Calculations on in-plane Sn diffusion along the coincidence interface between Cu(111) and Si-terminated 3C-SiC(111) (matched at 13:9 surface cells, rotated by 13.9°, SiC strained by -1.4% and -1.4%) with DFT-PBEsol (remark: the same calculation in r2SCAN missed its lab check; an idealized interface) yield a migration barrier of the pair of substitutional Sn and a vacancy on Cu sites (along [-101]) of 0.95 eV and a migration barrier of the pair of substitutional Sn and a vacancy on Cu sites (along [1-21]) of 0.95 eV.